Computed values

formula, space group, method, result
Y2AuZn16, R3m, r2SCAN, interband ε2 at 3 eV 21; interband ε2 at 5 eV 5.9
tetragonal MgNi3Zn2 intermetallic, P4/mmm, r2SCAN, N(EF) 0.29 per eV per atom